Task: estimate the MACE-MPA-0 (machine-learned potential) result for the GdFeC2 (010) surface (space group No. 38) (13.5 Å thick).
Answer: surface energy 2.35 J/m²

Q: What does HSEsol+SOC give for the LaYPS (11-20) surface (space group No. 160) (6.1 Å thick) (remark: doubtful: it includes the strain energy of another functional's geometry)?
A: The surface energy is 1.39 J/m².